Formula & Space group & Method & avg. Im ε$_{inter}$ for λ from 800 to 2500 nm \\
\hline
Ir5 Sb1 Sc2 & Pbam & r2SCAN & 36 \\
Ti4CrRh3 & P4/mmm & r2SCAN & 39 \\